According to DFT (r2SCAN), a Cl–O defect pair (Cl_O–O_i) in monoclinic zirconium(IV) oxide (space group P21/c, no. 14) (charge -1, on the O site with 3 Zr at 2.05 to 2.16 Å, atom: Zr with 6 O at 2.07 to 2.19 Å and 1 Cl at 2.49 Å, 2.3 Å from the defect) has a Zr Bader charge q (ground state) of 2.60 e and a Δq_Bader(Zr) relative to the pristine bulk of -0.06 e.